First-principles data

## pair of neutral K and V atoms in vacuum, lowest potential curve found, separated-atom asymptote set to zero
scalar-relativistic Hartree-Fock results
remark: not checked against measurements
two-body interaction energy at 1.8 Å separation: 6.109 eV
two-body interaction energy at 2 Å separation: 3.716 eV
two-body interaction energy at 2.2 Å separation: 2.463 eV
two-body interaction energy at 2.4 Å separation: 1.674 eV
two-body interaction energy at 2.6 Å separation: 1.169 eV

## cubic gallium monoarsenide (F-43m), Lomer dislocation, Burgers vector 1/2⟨110⟩, line along ⟨110⟩, glide plane (001), core structure: 5/7 ring, dipole array with cores 20 Å apart
r2SCAN results
remark: not checked against measurements; the crystal between the cell's cores is strongly sheared
length of the shortest gallium-arsenic bond at the Ga core: 2.37 Å
d_max(Ga–As) at the Ga core: 2.71 Å
minimum Ga-Ga bond length at the Ga core: 2.43 Å
maximum Ga–Ga bond length at the Ga core: 2.44 Å

## amorphous In-Zn oxide (In:Zn = 1:5), O atom (bonded to 3 In at 2.08 to 2.17 Å), defect-free, quenched sample 1
HSE06 on r2SCAN geometries results
remark: such values missed their lab check; a learned potential made the glass
¹⁷O quadrupolar coupling constant C_Q: 3.55 MHz

## bare (100) face of TiN, inhibitor layer of pyridine (bound by pyridine → C5H4N* + ½ H2), surface cell area 1.78 nm²
RPBE//r2SCAN+rVV10 results
remark: r2SCAN+rVV10 missed its lab check on layers' densities and losses; its electronic state is in doubt
differential adsorption reaction energy per molecule, 0 → 0.6 molecules/nm² (negative = exothermic): 0.19 eV
differential adsorption reaction energy per molecule, 0.6 → 1.1 molecules/nm² (negative = exothermic): 0.14 eV
differential adsorption reaction energy per molecule, 1.1 → 1.7 molecules/nm² (negative = exothermic): 0.60 eV
differential adsorption reaction energy per molecule, 1.7 → 2.2 molecules/nm² (negative = exothermic): 0.39 eV
differential adsorption reaction energy per molecule, 2.2 → 2.8 molecules/nm² (negative = exothermic): 0.44 eV
differential adsorption reaction energy per molecule, 2.8 → 3.4 molecules/nm² (negative = exothermic): 0.74 eV

## bare Ru(0001), reaction CoCp(CO)2 → Co(C5H5)(CO)* + CO* (CoCp(CO)2 = dicarbonyl(cyclopentadienyl)cobalt) at a full inhibitor layer of (dimethylamino)trimethylsilane (bound by SiMe3(NMe2) → SiC5H14N* + ½ H2; 1.9 per nm²), 1.57 nm² cell
rev-vdW-DF2//r2SCAN+rVV10 results
remark: not checked against measurements; the inhibitors move aside, over an unknown barrier
adsorbed-product state energy with respect to the isolated reactants: -2.17 eV

## dissociative (e,2e) reaction of gas-phase WOS2 leading to neutral WOS and the S⁺ ion
CCSD(T)//ωB97X-D3(BJ) results
remark: not checked against measurements; some of this molecule's thresholds have a large triples correction; a ground state's spin is unsure
E_th (thermochemical, 0 K): 14.93 eV

## amorphous phase of In-Ga-Zn-O with 1:1:2 cation stoichiometry, Zn atom (bonded to 4 O at 1.92 to 2.15 Å), defect-free, melt-quenched sample 6
r2SCAN results
remark: such values missed their lab check; a learned potential made the glass
⁶⁷Zn quadrupolar coupling constant C_Q: -22.8 MHz
EFG tensor asymmetry: 0.43

## reaction of HCl with Al(OH)2(H2O)–OAl(OH)2(H2O) (model compound for Al2O3) that cleaves the Al–O linkage in aqueous solution, with 3 extra waters treated explicitly, 1 mol L⁻¹ preassembled etchant, metal first coordinates the incoming group
PBE0-D3(BJ)/SMD//B3LYP-D4 results
remark: this method missed its lab check; the metal has fewer neighbors than in many solids, so may react far more easily than its film; the metal may hold too few waters; ωB97M-V's barriers on metals are below measured ones; forms with a further bridge, which can be much lower, were left out
Δ‡G at 25 °C (greatest increase from the reactants or any preceding local minimum): 56.8 kJ mol⁻¹
decadic logarithm of the Eyring–Polanyi rate per bond in s⁻¹ at 25 °C with the pre-formed etchant complex at 1 mol dm⁻³: 2.8

## V_O near the interfaces of a Hf0.5Zr0.5O2/SiO2 bilayer on Si(001), 2.2 Å into the amorphous SiO2 from interface 1, the upper (001) face of Si against SiO2, at a site bonded to 2 Si, Fermi level at the VBM of Si, against O2 molecules
HSE06 results
remark: one site in one model; not checked against measurements
formation energy (q = 0): 5.46 eV

## hexafluoroacetylacetone (enol) adsorbed on bare α-quartz SiO2(0001), closed by siloxane bridges, molecular adsorption, coverage 0.70 nm⁻²
r2SCAN+rVV10 results
E_def,surf: 0.01 eV
ΔE_def of the adsorbate: 0.02 eV
interaction energy of the deformed adsorbate and surface: -0.60 eV
E_ads,nl (nonlocal dispersion part of the adsorption energy): -0.41 eV

## atomic O adsorbed on fluorinated α-Al2O3(0001), with 5.1 terminal F and 5.1 bridging F per nm², areal density of adsorbates: 0.73 nm⁻²
HSE06-D3//r2SCAN+rVV10 results
remark: not checked against measurements; a bond of the surface opens
adsorbate binding energy E_b (more negative = stronger binding): -1.12 eV
ΔE_ads relative to ½ O2(g): 1.59 eV

## gas-phase dissociation ZnMeBr → ZnBr + CH3
B2GP-PLYP-D3(BJ)//ωB97X-D3(BJ) results
remark: not checked against measurements
BDE(0 K): 3.06 eV

## bare cubic TaN(100), distorted, C atom (bonded to O and 2 C) of intact adsorbed hexafluoroacetylacetone (enol), coverage 0.65 per nm²
RPBE ΔSCF on r2SCAN+rVV10 geometries results
remark: its lab check passed, but had no case like this; the thin slab distorts; the surface is metastable, as it has a lower form; the slab is probably too thin, so it may be 0.4 eV off
C 1s core-level binding energy relative to E_F (calibrated against one experimental peak): 286.37 eV

## interstitial O at the NiAl(110)/Ta-terminated WC-type TaN(0001) interface, lowest-energy site, one solute atom per 1.51 nm², 13:20 surface unit cell match, twist angle 16.1°, TaN strain 1.5% and -0.6%
r2SCAN results
remark: an idealized interface, with no sites tried inside the TaN
smallest O-Al spacing around the O solute: 1.85 Å
smallest O-Ta spacing around the O solute: 2.06 Å
smallest O-Ni spacing around the O solute: 2.08 Å
O solute charge from Bader analysis: -1.48 e
volume of the Voronoi polyhedron around the O solute: 9.8 Å^3

## hydroxyl-terminated monoclinic HfO2(-111) with 2.3 terminal and 2.3 bridged OH per nm², band of the Hf-O stretch of OH bonded to Hf (mixed with the torsion of OH bonded to Hf; one mode per cell) at the reacting site before the step O-H* + SiMe3(NMe2) → O-SiMe3* + HNMe2, 1.3 nm² surface cell
r2SCAN+rVV10 results
bond length averaged over the stretching bonds: 2.037 Å
Cartesian spring constant between the bonded atoms along the internuclear axis: 12.6 eV/Å²
relative contribution of the named vibration to the band: 71 %

## zinc-blende AlAs (F-43m), vacancy on As's site, charge +1, no free-carrier scattering
PBEsol (partly with r2SCAN force constants) + T-matrix and Boltzmann transport results
remark: the same calculation in r2SCAN missed its lab check on dopants that give free carriers; the defect's scattering is probably a little low; a lower structure may have been missed; this charge state may not be the stable one; rough, as an atom is too loosely held to be harmonic
defect density required to reduce the lattice thermal conductivity by 10% at 300 K: 8.7e+17 cm⁻³
defect density required to reduce the lattice thermal conductivity by 50% at 300 K: 1.8e+19 cm⁻³

## gas-phase dissociative electron attachment e⁻ + SiMe2(SH) → SiMe2 + SH⁻
CCSD(T)//ωB97X-D3(BJ) results
remark: not checked against measurements
E_th (thermochemical, 0 K): 0.56 eV

## Al2SiO5 with an amorphous structure, one H2 molecule
r2SCAN on r2SCAN+rVV10 geometries results
remark: not checked against measurements; a learned potential made the glass; in some cells counted from a lower form of the glass
overall diffusion barrier along the optimal minimum-energy path (MEP) through the glass, referenced to the lowest-energy site (5-cell median): 1.29 eV

## Y-doped wurtzite GaN with Y on 16.7% of cation sites, (0001) film, biaxial strain ε = -3%, one quasi-random cation arrangement in a Ga40Y8N48 cell
PBEsol results
remark: not checked against measurements
a-axis lattice parameter: 3.189 Å
lattice parameter c: 5.378 Å

## ring-opening step cyclo[C(O)CCCHCHCHCHCH]* -> CCCHCHCHCHCHCO* on the Cu(111) surface
r2SCAN+rVV10//rev-vdW-DF2 results
remark: not checked against measurements
Δ_rE for separately adsorbed species: 0.09 eV

## B at the coincidence interface of Rh(111) with N-terminated wurtzite AlN(000-1), substituting on the most compressed Rh site, one solute atom per 0.75 nm², matched at 4:3 surface cells, rotated by 30°, AlN strained by -0.1% and -0.1%
r2SCAN results
remark: not checked against measurements; an idealized interface, with no sites tried inside the AlN; the solute relaxes over 1 Å off that site
impurity segregation energy, bulk Rh interstitial site as zero (negative = exothermic segregation): 0.14 eV

## the gas-phase dissociative electron attachment e⁻ + TeI → Te + I⁻
PBE0-D3(BJ)//ωB97X-D3(BJ) results
remark: not checked against measurements
E_th (thermochemical, 0 K): -1.04 eV

## adsorbed NO on the hydroxylated (-111) surface of monoclinic ZrO2, with 4.5 bridging OH groups per nm², molecular adsorption, coverage 0.75 nm⁻²
rev-vdW-DF2//r2SCAN+rVV10 results
remark: not checked against measurements
adsorbate binding energy E_b (more negative = stronger binding): -0.46 eV

## ScCu2 (I4/mmm)
RPBE + Boltzmann transport results
remark: the same calculation in r2SCAN missed its lab check
ρ_ph along the a axis at 673 K: 27.7 uOhm cm
electrical resistivity due to phonon scattering at 673 K, current along c: 30.9 uOhm cm
direction-averaged phonon-limited resistivity at 673 K: 28.7 uOhm cm